Crystal  Case  Method  Remark  Result
Re at the Σ3 (111)[1-10] symmetric tilt grain boundary in fcc Cu  substituting for Cu on the boundary plane, one solute atom per 0.66 nm²  r2SCAN meta-GGA  this method missed its lab check  energy of the segregated solute minus that of the solute on a substitutional site in bulk Cu 0.06 eV
Pt dopant at the coincidence-site-lattice interface between Cu(111) and two stacked graphene sheets  one solute atom per 0.66 nm², matched at 12:13 surface cells, rotated by 16.1°, graphene strained by -1.5% and -1.5%  rev-vdW-DF2  not checked against measurements; an idealized interface, with no sites tried inside the graphene  impurity segregation energy from substitutional solution in bulk copper, energetically most favourable site (negative if bound) -0.10 eV
V at the coincidence interface of Cu(111) with N-terminated WC-type TaN(0001)  substituting on the most compressed Cu site, one solute atom per 0.66 nm², matched at 4:3 surface cells, rotated by 30°, TaN strained by -0.6% and -0.6%  r2SCAN meta-GGA  not checked against measurements; an idealized interface, with no sites tried inside the TaN; the two sides sheared, so it depends on the coverage  energy of the segregated solute minus that of the solute on a substitutional site in bulk Cu -0.43 eV
Zn at the coincidence interface of Cu(111) with Ti(0001)  one solute atom per 0.66 nm², matched at 4:3 surface cells, rotated by 30°, Ti strained by -0.6% and -0.6%  DFT (PBEsol)  not checked against measurements; an idealized interface, with no sites tried inside the Ti  impurity segregation energy from substitutional solution in bulk copper, energetically most favourable site (negative if bound) -0.02 eV